When K2PbSeTe (P21/m) is calculated with r²SCAN+rVV10+SOC, the electron effective mass is 0.43 m₀.
We ran r2SCAN on the (110) PdCo$_2$Sc$_3$ surface (P4/mmm) (film thickness 8.9 Å) and found that its surface energy σ is 1.7 J/m².